First-principles data

Crystal & Symmetry & System & Functional & Remark & Result \\
\hline
amorphous SiO2 with 4.1 OH per nm² & - & band of the symmetric C-H stretch of CH3 bonded to C (2 modes per cell) at the reacting site after the step O-H* + SiMe3(NEt2) → O-SiMe2(NEt2)* + CH4, 1.5 nm² cell & rev-vdW-DF2 & not checked against measurements; one small patch, and a learned potential made the glass; the product may have lower forms & per-cell infrared absorption intensity for light polarized normal to the surface 8.7 km/mol \\
NTi2 & P4_2/mnm & migration of the Cl interstitial, kick-out configuration with Cl in place of N at the energy minimum, transport along the fastest axis [001] & r2SCAN + harmonic transition-state theory & not checked against measurements; the lowest interstitial has a host atom off its site, which may take a high barrier to reach; in the undisturbed crystal it would dissolve less, bind to vacancies more strongly and perhaps move faster; one saddle of the network is mostly a move of host atoms, with an assumed prefactor; reaching this path from the most stable site may cost more & log10 of the diffusion coefficient in m²/s at 100 °C -10.9; log10 of the diffusion coefficient in m²/s at 400 °C -9.3; log10 of the diffusion coefficient in m²/s at 800 °C -8.6; Arrhenius activation energy Ea of diffusion at 400 °C 0.26 eV; base-10 logarithm of the Arrhenius prefactor for diffusion in m²/s at 400 °C -7.3 \\
ZnO in the flat-layer P6_3/mmc-type hexagonal structure (planarity imposed), 8.33% of cation sites occupied by Be & - & epitaxially strained to the (0001) plane of the wurtzite phase at +3% biaxial strain, single Zn44Be4O48 SQS & HSE06 on r2SCAN+rVV10 geometries & not checked against measurements & ΔE relative to the wurtzite film 155.3 meV per formula unit \\
Ga2O3 (amorphous) & - & O atom (neighbours Ga at 1.85 Å (which has 4 O), Ga at 1.85 Å (4 O), Ga at 1.94 Å (4 O); 2.19 Å from the defect) at an O vacancy holding one H (charge +1; as H on metal; the missing O was bonded to 3 Ga; nearest metals Ga at 1.8 Å, Ga at 2.2 Å, Ga at 2.3 Å, Ga at 3.1 Å and Ga at 3.6 Å) & HSE06 ΔSCF on r2SCAN geometries & not checked against measurements; a learned potential made the glass; without the cell's charged background, about 0.2 eV higher per unit of positive charge & ΔBE(O 1s) relative to the O mean in the defect-free film 0.82 eV \\
interstitial O in loosely packed, low-density amorphous InGaZnO4 (4.75 g/cm³) & - & at a site where it rests at charge 0 as a peroxide ion, with O bonded to Ga at 1.90 Å, In at 2.28 Å, and O bonded to Zn at 2.15 Å, In at 2.25 Å, In at 2.26 Å & HISS & a learned potential made the glass; not checked against measurements, and a related check on crystals missed; a single hole may be bound too weakly; one site in one model; includes a lasting rearrangement of the glass; a lower form of another sort isn't counted & Ec − ε(-/0) 0.88 eV; Ec − ε(2-/-) 2.30 eV; ε(2-/-) − Ev 1.16 eV \\
t-Hf0.5Zr0.5O2 (space group P42/nmc) with 3.12% Ca on cation sites, 1.56% compensating V_O and 1.56% uncompensated V_O, each per O site & - & cell and ions relaxed to zero stress, single Zr16Hf15CaO62 SQS cell & r2SCAN+rVV10 & - & ρ 8.059 g/cc; effective polar-mode frequency 183 1/cm \\
bixbyite In2O3 & Ia-3 & N on O's site, net spin 1 μB at charge +2 and 0 μB at charge +1 & HISS & one charge is never the lowest (negative U); such barriers missed their lab check, and real ones can be far lower & ΔEb for electron capture, q = +2 (classical, from potential energy curves along the configuration coordinate) 0.00 eV; Marcus activation energy for electron capture by the defect in charge state +2 0.00 eV \\
gaseous AuCl2 & - & name: gold dichloride & binary-encounter-Bethe (BEB) theory on G0W0 levels//ωB97X-D3(BJ) & not checked against measurements & peak electron-impact TICS 12.7 Å²; position of the maximum in the electron ionisation cross-section 74 eV \\
HCOOH adsorbed on Rh(111) precovered with 1.9 acac per nm² & - & 1.57 nm² cell, acac: acetylacetonate & rev-vdW-DF2 & - & closest O(ads)–Rh(surf) contact 2.23 Å; longest O-C bond length in the adsorbate 1.30 Å; C–H bond length in the adsorbate 1.11 Å; O–H bond length in the adsorbate 1.05 Å \\
2H-Se2W & - & complex of an O atom occupying a Se lattice site and an O atom occupying a Se lattice site (O_{Se}–O_{Se}), 2H polytype, at the measured lattice, charge 0, D3h symmetry, local vibrational mode: the 3rd highest of 4, shared by the defect's O and O, 2-fold degenerate & RPBE & - & wave number within the harmonic approximation 465 1/cm \\
β-Si3N4(0001) covered with NH2 (6.0 nm⁻²) and NH (6.0 nm⁻²) & - & band of the Si-N stretch of NH bonded to Hf and Si (one mode per cell) at the reacting site after the step N-Hf(NH2)(NEtMe)2* + NH3 → N-Hf(NH2)2(NEtMe)* + HNEtMe (earlier: Hf(NEtMe)4 binds at N-H and loses NEtMe as HNEtMe, then NH3 replaces the grafted group's NEtMe with NH2, releasing HNEtMe), 1.5 nm² supercell & r2SCAN+rVV10 & not checked against measurements; the product may have lower forms & per-cell infrared absorption intensity for light polarized normal to the surface 71 km/mol \\
the reaction Zr(CH3)Cp2* → ZrCp2* + CH3* on Si-terminated ZrSi2(021) (axes c < a < b) & - & - & RPBE//rev-vdW-DF2 & this method puts whole depositions too far uphill & reaction energy relative to isolated adsorbed species, without coadsorbate interactions -1.25 eV \\
h-BN & P6_3/mmc & complex of a N vacancy and a Si atom occupying a B lattice site (V_{N}–Si_{B}), at the measured lattice, charge -1, spin 1/2, about C2 symmetry, nucleus: B with 2 N at 1.43 to 1.48 Å and 1 Si at 1.96 Å, 1.96 Å from the atom with the most spin, mean of 2 alike & HSE06 & in a test radical the isotropic part was over 25% off the all-electron value & principal ¹¹B hyperfine coupling constant of smallest magnitude 12.2 MHz; principal ¹¹B hyperfine coupling constant with the second-largest absolute value 17.2 MHz; boron-11 HFC principal value (largest in magnitude) 51.0 MHz; core-polarization contribution to the ¹¹B isotropic hyperfine coupling constant -10.0 MHz \\
a-InZnO (In:Zn = 2:1) & - & H on metal at an O vacancy holding one H (charge -1; with two electrons trapped on metals) & HSE06 on r2SCAN geometries & such values missed their lab check, which had only other elements; a learned potential made the glass; most sites may ionize in a larger cell; some sites aren't minima in HSE06; some sites include a lasting rearrangement of the glass; most sites are probably less stable than at charge +1 & absolute ²H quadrupole coupling constant C_Q, averaged over 22 sites 0.050 MHz; ²H nuclear quadrupole coupling constant C_Q (absolute value, minimum over 22 sites) 0.027 MHz; highest absolute value of C_Q(²H) across 22 sites 0.080 MHz; 1σ dispersion in the magnitude of C_Q (e²qQ/h) for ²H over 22 sites 0.013 MHz; mean absolute value of C_Q(H-2) over the 11 sites bonded to 2 In 0.052 MHz; ²H quadrupole coupling constant magnitude C_Q averaged over the 5 sites where the ²H bonds to 1 In and 1 Zn 0.045 MHz \\
anatase O2Ti & I4_1/amd & Cr atom occupying a Ti lattice site (Cr_{Ti}), charge -1, spin 3/2, about D2d symmetry, nucleus: Cr with 6 O at 1.97 to 1.98 Å, part of the defect and with the most spin & PBEsol on HSE06 geometries & transition-metal guests' couplings missed their lab check; the orbital term is left out, and may be large & ⁵³Cr isotropic hyperfine parameter a 27.4 MHz; axial part (A∥ − A_iso)/2 of the ⁵³Cr hyperfine tensor -0.70 MHz \\
α-Al2O3 & - & interstitial Fe atom (Fe_{i}), total magnetic moment 1 μB for q = +3 and 0 μB for q = +2 & DD-r2SCAN & the spin is unsure; a lower electronic state was found & ΔQ (+3/+2) 1.07 amu^½ Å; largest atomic displacement between the +3 and +2 charge states 0.07 Å \\